DFT results

Q: What does SCAN give for a (0001)-oriented film of Ga₂O₃ (film thickness ~9 Å)?
A: The E_vac − E_VBM is 7.2 eV.

Q: What does PBEsol give for the (100) surface of Zn5Se4Te (I-4m2) (4.1 Å film)?
A: The E_vac − E_VBM is 5.4 eV.

Q: What does PBEsol give for FeSe₂(001) surface (Pa3̄, no. 205) (thickness t = 8.6 Å) (remark: doubtful)?
A: The E_vac − E_VBM is 4.8 eV.

Q: What does LDA give for a two-dimensional (2D) nanosheet of TiSn₂S₆ (C2/m, no. 12) (1-layer slab)?
A: The E_vac − E_VBM is 6.5 eV.

Task: estimate the HSE06@PBE result for ordered AlP₀.₅Sb₀.₅(010) surface (Cm, no. 8) (thickness t = 6.2 Å) (remark: doubtful: the step to a band edge, which was taken from another method's bands, may not hold here).
Answer: E_vac − E_VBM 5.6 eV

Task: estimate the PBEsol result for ordered Ge₀.₇₅Si₀.₂₅(101̄0) surface (P6₃mc, no. 186) (H-capped slab of thickness 13.7 Å).
Answer: E_vac − E_VBM 4.3 eV

Q: What does PBE0@PBE give for the (010) surface of HgP4 (P21/c) (7.8 Å film)?
A: The E_vac − E_VBM is 5.6 eV.

Q: What does LAK give for ordered In₀.₅Al₀.₅N(112̄0) surface (R3m, no. 160) (thickness t = 9.9 Å)?
A: The E_vac − E_VBM is 5.4 eV.

Task: estimate the revPBE result for a sheet of In6TeS2Se3 (remark: doubtful).
Answer: E_vac − E_VBM 5.9 eV

Q: What does PBE give for a two-dimensional (2D) nanosheet of ordered Mo₀.₅W₀.₅S₂?
A: The E_vac − E_VBM is 5.8 eV.

Task: estimate the PBE+D3(BJ) result for a two-dimensional (2D) nanosheet of Bi₃SbTe₆ (Pm, no. 6) (thickness of 2 layers) (remark: doubtful).
Answer: E_vac − E_VBM 4.9 eV

Q: What does PBE0@PBE give for a (110)-oriented film of InN (~11 Å thick, outermost In replaced by Ga)?
A: The E_vac − E_VBM is 6.6 eV.